Q: What does SCAN give for YNb2V4Sn6 in C222 (remark: doubtful: it includes the strain energy of another functional's geometry)?
A: The energy of formation is -0.33 eV/atom.

Q: What does SevenNet-0+D3(BJ) (machine-learned potential) give for In2TeSe in P3m1?
A: The energy of formation is -0.37 eV/atom.

Task: estimate the DFT (PBE) result for trigonal ordered AlP0.5As0.5 in P3m1.
Answer: energy of formation -0.55 eV/atom

Q: What does r2SCAN meta-GGA give for monoclinic GaAl3PAs3 in Pm?
A: The energy of formation is -0.60 eV/atom.

Task: estimate the DFT-LDA result for rhombohedral ordered Mg0.5Zn0.5Se in R3m (remark: doubtful: it includes the strain energy of another functional's geometry).
Answer: energy of formation -0.89 eV/atom

Task: estimate the rev-vdW-DF2 result for monoclinic Li5NCl2 in P2/m (remark: doubtful: it includes the strain energy of another functional's geometry).
Answer: energy of formation -1.22 eV/atom

Task: estimate the rev-vdW-DF2 result for 4H-GaSe.
Answer: energy of formation -0.56 eV/atom
In the lab, GaSe (phase not stated) shows a formation enthalpy of -38.5 kcal/mol (298 K).

Task: estimate the MACE-MPA-0 (machine-learned potential) result for monoclinic GaAl2InO6 in Pm.
Answer: energy of formation -2.45 eV/atom

Task: estimate the RPBE result for hexagonal VNbC2 in P-6m2 (remark: doubtful: it includes the strain energy of another functional's geometry).
Answer: energy of formation -0.11 eV/atom

Q: What does rev-vdW-DF2 give for tetragonal NbAs in I4_1md (remark: doubtful: it includes the strain energy of another functional's geometry)?
A: The energy of formation is -0.69 eV/atom.

Q: What does DFT-LDA give for orthorhombic CdMg3SeTe2S in Pmm2?
A: The energy of formation is -0.92 eV/atom.

Task: estimate the DFT (PBE) result for cubic ordered AlSb0.25As0.75 in P-43m.
Answer: energy of formation -0.38 eV/atom

Q: What does PET-OMat-S (machine-learned potential) give for trigonal PdAuSn2 in P-3m1?
A: The energy of formation is -0.36 eV/atom.

Q: What does RPBE give for monoclinic Ga2InN3 in P2_1/m (remark: doubtful: it includes the strain energy of another functional's geometry)?
A: The energy of formation is 0.28 eV/atom.

Q: What does DFT (PBE) give for tetragonal Cs2Pb2IBr5 in I4/mmm?
A: The energy of formation is -1.35 eV/atom.

Task: estimate the MACE-MPA-0+D3(BJ) (machine-learned potential) result for monoclinic In4GaSb2As3 in Cm.
Answer: energy of formation -0.13 eV/atom

Q: What does rSCAN give for orthorhombic WGeSi in Cmcm (remark: doubtful: it includes the strain energy of another functional's geometry)?
A: The energy of formation is -0.06 eV/atom.

Q: What does MACE-MPA-0 (machine-learned potential) give for monoclinic Y2Lu2O3S3 in Pm?
A: The energy of formation is -2.84 eV/atom.

Task: estimate the DFT (PBE) result for ScTaPb3Ge in C2.
Answer: energy of formation 0.14 eV/atom

Task: estimate the DFT (PBEsol) result for monoclinic HfGe3O8 in P2/m.
Answer: energy of formation -2.21 eV/atom

Task: estimate the PBE+D3(BJ) result for monoclinic YCI in C2/m.
Answer: energy of formation -1.09 eV/atom

Task: estimate the r2SCAN meta-GGA result for hexagonal Ni6AsP2 in P-6 (remark: doubtful: it includes the strain energy of another functional's geometry).
Answer: energy of formation -0.43 eV/atom

Q: What does DFT-LDA give for orthorhombic WHf3Se8 in Pmm2 (remark: doubtful: it includes the strain energy of another functional's geometry)?
A: The energy of formation is -0.95 eV/atom.

Task: estimate the DFT (PBEsol) result for a sheet of Sb4Te5Se.
Answer: energy of formation -0.07 eV/atom

Q: What does PET-MAD-S 1.6+D3(BJ) (machine-learned potential) give for a sheet of HfTiGe2Te8?
A: The energy of formation is -0.42 eV/atom.

Q: What does r2SCAN meta-GGA give for Mg3CdZn2S6 in C2 (remark: doubtful: it includes the strain energy of another functional's geometry)?
A: The energy of formation is -1.27 eV/atom.

Q: What does DFT-LDA give for MgHgCd2Te4 in I-4?
A: The energy of formation is -0.37 eV/atom.

Q: What does PET-OMAD-S (machine-learned potential) give for rhombohedral ordered Ge0.25Sn0.125Si0.625 in R3m?
A: The energy of formation is 0.07 eV/atom.

Q: What does SevenNet-l3i5 (machine-learned potential) give for monoclinic ordered GeS1.25Se0.75 in Cm?
A: The energy of formation is -0.16 eV/atom.

Q: What does DFT (PBEsol) give for Ta3Nb2VN6 in P321?
A: The energy of formation is -1.34 eV/atom.

Task: estimate the DFT (PBEsol) result for hexagonal TaWN2 in P-6.
Answer: energy of formation -0.83 eV/atom

Task: estimate the rev-vdW-DF2 result for a sheet of PdWO4 in Cmmm (1 layer).
Answer: energy of formation -1.47 eV/atom